Task: estimate the r²SCAN-D4//PBE0-D3(BJ) result for the gas-phase reaction AsH3 → AsH + H2 (remark: not checked against measurements).
Answer: enthalpy change of the reaction at 298 K 165.5 kJ mol⁻¹

Q: What does r²SCAN-D4//ωB97X-D3(BJ) give for the gas-phase reaction Si(OCH3)3(CH2CH2CH3) + Si(O)(OSiH3)2 → Si(OCH3)(OSiH3)2(OSi(OCH3)2(CH2CH2CH3)) (second reactant: a molecular model of a silanone, which is an Si=O; surface modeled: silica) (remark: not checked against measurements)?
A: The ΔH of reaction at 298 K is -335.2 kJ mol⁻¹.

Q: What does r²SCAN+rVV10//PBE0-D3(BJ) give for the gas-phase reaction Ir(CH2CHCHCH2)Cp → IrCp + CH2CHCHCH2 (remark: not checked against measurements)?
A: The molar reaction enthalpy at 298 K is 454.9 kJ mol⁻¹.

Task: estimate the PBE0-D3(BJ)//ωB97X-D3(BJ) result for the gas-phase reaction Si(OCH3)3(CH2CH2CH3) + cyclo[NHSiH2NHSiH2] → Si(OCH3)2(CH2CH2CH3)(cyclo[NSiH2NHSiH2]) + CH3OH (second reactant: a molecular model of a silazane ring of two Si; surface modeled: silicon nitride) (remark: not checked against measurements; a structure keeps a stray imaginary mode).
Answer: ΔH of reaction at 298 K 8.8 kJ mol⁻¹

Q: What does ωB97M-V//ωB97X-D3(BJ) give for vapor-phase H2O addition to MoOF4 producing Mo(OH)2F4 (remark: not checked against measurements)?
A: The ΔH of reaction at 298 K is 43.5 kJ mol⁻¹, the Gibbs free energy change for the reaction at 100 °C and 1 bar is 97.3 kJ mol⁻¹, the Gibbs free energy change for the reaction at 200 °C and 1 bar is 111.4 kJ mol⁻¹, the Gibbs free energy change for the reaction at 300 °C and 1 bar is 125.3 kJ mol⁻¹ and the Gibbs free energy change for the reaction at 400 °C and 1 bar is 138.9 kJ mol⁻¹.

Task: estimate the ωB97M(2)//PBE0-D3(BJ) result for the gas-phase reaction Zn(C2H5)I → ZnI + C2H5 (remark: not checked against measurements).
Answer: molar reaction enthalpy at 298 K 282.8 kJ mol⁻¹

Q: What does PW6B95-D3(BJ)//ωB97X-D3(BJ) give for the gas-phase oxidative addition Rh(Me-amd)(CO)2 + H2 → RhH2(Me-amd)(CO)2 (Me-amd: N,N'-dimethylacetamidinate) (remark: the same calculation in ωB97M-V missed its lab check on transition metals' reaction enthalpies)?
A: The ΔH of reaction at 298 K is 45.2 kJ mol⁻¹.

Q: What does ωB97M-V//ωB97X-D3(BJ) give for the gas-phase reaction Hf(CH3O)(MeCp)2(CH3) + cyclo[OSiH2OSiH2] → Hf(OSiH2OSiH2CH3)(CH3O)(MeCp)2 (second reactant: a molecular model of a siloxane ring of two Si; surface modeled: silica) (remark: not checked against measurements)?
A: The ΔH of reaction at 298 K is -215.5 kJ mol⁻¹, the Gibbs free energy change for the reaction at 100 °C and 1 bar is -152.5 kJ mol⁻¹, the Gibbs free energy change for the reaction at 200 °C and 1 bar is -134.5 kJ mol⁻¹, the Gibbs free energy change for the reaction at 300 °C and 1 bar is -116.4 kJ mol⁻¹ and the Gibbs free energy change for the reaction at 400 °C and 1 bar is -98.4 kJ mol⁻¹.